When a neutral native S interstitial in Y3AsS2 (space group Immm, no. 71) (30-atom cell) is calculated with PBEsol, the density of states N(E) averaged over approximately E_F ± 0.4 eV is 0.316 states/eV per atom.
When a (100)-oriented surface of GaAl2AsSb2 (space group I-4m2, no. 119) (8.5 Å film) is calculated with HSE06, the avg. NN distance r_NN is 2.548 Å, the z_max − z_min of the slab's atomic positions is 7.003 Å and the minimum interatomic distance is 2.434 Å.
When Co2Pt4Ni3 (space group C2/m, no. 12) is calculated with EAM (force field), the bulk modulus B_0 is 213 GPa.
When Mg2SeTe (space group R-3m, no. 166) is calculated with LDA (remark: without LO-TO splitting), the highest Γ-point phonon frequency is 315 1/cm.
When Sb at the Mg position (site 2 of 2) in Mg2ZnS3 (space group Cc, no. 9) (1 in 12) is calculated with HSE06, the calculated max. energy gap near E_F is 1.240 eV, the calculated gap between the highest occupied and lowest unoccupied levels is 1.240 eV, the total magnetic moment per cell is 1 Bohr magnetons and the maximum local spin moment is 0.338 Bohr magnetons.
When Bi at the Se position (site 1 of 2) in Ga2SeS (space group Pmn21, no. 31) (1 in 8) is calculated with r2SCAN+D3(BJ)-ATM (remark: doubtful: it includes the strain energy of another functional's geometry), the substitution energy E_sub is 2.5 eV.
We ran SevenNet-l3i5 (machine-learned potential) on a neutral Au-on-Mg antisite (11-fold site) in Mg4Au2Zn (space group R-3m) (28-atom cell, from the pure elements) and found that its E_f is 0.1 eV.
We ran PBEsol on AgRh5Se8 (space group F-43m, no. 216) and found that its bulk modulus B_0 is 111 GPa.
We ran HISS on a (001)-oriented surface of Sc6MnGa5 (space group Immm, no. 71) (6.9 Å film) and found that its calculated band gap E_g is 0.0 eV.
We ran PET-OMat-S (machine-learned potential) on a (110)-oriented surface of MoRh (space group P4/mmm, no. 123) (7.7 Å film) and found that its γ_surf is 2.7 J m-2.
We ran r2SCAN on a neutral Hf-on-Ga antisite defect (next to 4 Ga, 2 Hf and 6 Ti) in HfTi5Ga6 (space group Immm, no. 71) (36-atom cell) and found that its average outward breathing displacement of the defect's nearest neighbours is 0.029 Å and its maximum atomic displacement in the host lattice is 0.074 Å.
We ran HSE12s on In5Ga3P4As4 (space group P3m1, no. 156) (remark: doubtful: the result may owe much to the strain of another method's geometry) and found that its calculated max. energy gap near E_F is 0.927 eV and its calculated gap between the highest occupied and lowest unoccupied levels is 0.927 eV.
We ran HSE06 on a (10-10) slab of Hf6CuTe2 (about 13 Å thick (on the ordered crystal's own axes), with Zr for the outermost Hf) and found that its calculated band gap E_g is 0.0 eV.
When Fe4Co3 (space group I4/mmm, no. 139) is calculated with PBEsol+DMFT, the calculated band gap E_g is 0.0 eV.
When a (100)-oriented surface of TiVAs (space group P4/nmm, no. 129) (7.1 Å film) is calculated with vdW-DF2 (remark: doubtful: it includes the strain energy of another functional's geometry), the γ_surf is 1.5 J m-2.
We ran PBEsol on a neutral Sb interstitial in Nb2AlSb3 (space group P-4m2) (24-atom cell, from the pure elements) and found that its E_f is 6.1 eV.
When a neutral I vacancy in LiH2SeI (space group Pmma) (40-atom cell, from the pure elements) is calculated with r2SCAN, the E_f is 2.9 eV.
We ran r2SCAN on a (010)-oriented surface of Sr2Sc2O5 (space group C2/m, no. 12) (8.2 Å film) and found that its γ_surf is 1.1 J m-2.
When a (001)-oriented surface of In2HfCl2Br4 (space group C2/m, no. 12) (11.9 Å film) is calculated with r2SCAN, the ionization potential (IP) is 6.6 eV.
When Pd3CuO6 (space group Cmmm, no. 65) is calculated with r2SCAN, the cell length a is 7.179 Å, the lattice parameter b is 9.931 Å and the cell length c is 3.080 Å.
When Sc3ZrCo8 (space group R3m) is calculated with r2SCAN, the density of states N(E) averaged over approximately E_F ± 0.4 eV is 1.245 states/eV per atom.
We ran HSE06 on the (100) surface of Ta3Mo (space group I4/mmm) (11.5 Å film) and found that its density of states N(E) averaged over approximately E_F ± 0.2 eV is 0.866 states/eV per atom.
When Hf2TiPtS8 (space group P2/m, no. 10) is calculated with rev-vdW-DF2, the volume per atom is 20 Å3/atom.
We ran PBEsol on Sn at the Al position (site 2 of 4) in Mo3Al8 (space group C2/m, no. 12) (1 in 24) and found that its substitution energy E_sub is 1.2 eV.
We ran LDA on Fe at the Ge position in alpha-GeSe (space group Pnma, no. 62) (1 in 16) (remark: doubtful: it includes the strain energy of another functional's geometry) and found that its substitution energy E_sub is 1.8 eV.
When MnFe5 (space group P6/mmm, no. 191) is calculated with PBEsol, the mass per unit volume is 9.214 g cm⁻³, the avg. NN distance r_NN is 2.265 Å, the cell length a is 3.809 Å, the cell length c is 4.792 Å, the Fe–neighbour distance averaged over the 11 closest atoms is 2.418 Å and the Mn–neighbour distance averaged over the 11 closest atoms is 2.486 Å.
When a (001)-oriented surface of CdHfF6 (space group Fm-3m, no. 225) (12.6 Å film) is calculated with HISS+SOC, the calculated band gap E_g is 8.4 eV.
When a (010)-oriented surface of InTaO3 (space group C2/m, no. 12) (8.3 Å film) is calculated with LDA, the electron affinity χ is 3.2 eV.
We ran HSE06 on a (100)-oriented surface of Fe5Rh (space group C2/m, no. 12) (8.6 Å film) and found that its net magnetic moment μ is 2.7 μ_B/atom.
When A15 V3Ir (space group Pm-3n) is calculated with vdW-DF, the density of states N(E) averaged over approximately E_F ± 0.4 eV is 0.828 states/eV per atom.
We ran AM05 on Sb at the Si position in CsCl-type FeSi (1 in 16) and found that its density of states N(E) averaged over approximately E_F ± 0.4 eV is 0.654 states/eV per atom.
We ran PBEsol on RhAl5 (space group I4/mcm) and found that its density of states N(E) averaged over approximately E_F ± 0.4 eV is 0.338 states/eV per atom.